Simulation summary

Formula & Space group & System & Method & Remark & Thermal expansion coefficient along the c axis at 300 K [10⁻⁶/K] & expt. \\
\hline
delafossite silver aluminate & R-3m & under 12 GPa & r2SCAN & doubtful: two programs disagree under PBEsol & -0.920 & - \\
Te & P3121 & - & r2SCAN & doubtful: two programs disagree under PBEsol & -7.848 & linear thermal expansion coefficient = -1.6 10⁻⁶/K (trigonal, single crystal, along c, 293 to 373 K) \\